According to r2SCAN+rVV10, Tl2PtI4Br2 in C2/m has an occupied I 5p band center relative to the valence band maximum of -1.73 eV, a number of 4p electrons per bromine atom in filled states of 5.3 and an occupied Br 4p band center relative to the valence band maximum of -2.28 eV.

At the DFT-r2SCAN level, La2PH3 in P-3m1 shows an occupied H 1s band center relative to the valence band maximum of -2.87 eV.